Calculated properties

LaWB4 (space group Pbam), temperature: 300, mass of: B, mass: 30.0 by Boltzmann equation in the hybrid HSE06, with B's mass set to 30 => average κL at room temperature (HSE06 BTE, one element's mass modified) 19.70 W/m·K, largest eigenvalue of the κl tensor at room temperature (Peierls–Boltzmann equation, HSE06, mass of one species rescaled) 26.99 W/m·K, smallest principal value of the HSE06 BTE lattice thermal conductivity tensor at room temperature with the mass of one element artificially altered 14.62 W/m·K, κL,max/κL,min at room temperature (HSE06 phonon BTE, mass of one element altered) 1.85, isotopically pure κ_lat at room temperature (orientational average, phonon BTE, HSE06, mass substitution on one element) 20.50 W/m·K, phonon ⟨Γ/ω⟩ at room temperature (HSE06, BTE, modified mass for one element) 0.37 %
Mg2ZnV2O8 (space group No. 82), temperature: 300, mass of: Zn, mass: 24.3 by Boltzmann equation in the hybrid HSE06, with Zn's mass set to 24.3 => average κL at room temperature (HSE06 BTE, one element's mass modified) 1.60 W/m·K, largest eigenvalue of the κl tensor at room temperature (Peierls–Boltzmann equation, HSE06, mass of one species rescaled) 1.85 W/m·K, smallest principal value of the HSE06 BTE lattice thermal conductivity tensor at room temperature with the mass of one element artificially altered 1.10 W/m·K, κL,max/κL,min at room temperature (HSE06 phonon BTE, mass of one element altered) 1.67, isotopically pure κ_lat at room temperature (orientational average, phonon BTE, HSE06, mass substitution on one element) 1.60 W/m·K, phonon ⟨Γ/ω⟩ at room temperature (HSE06, BTE, modified mass for one element) 5.26 %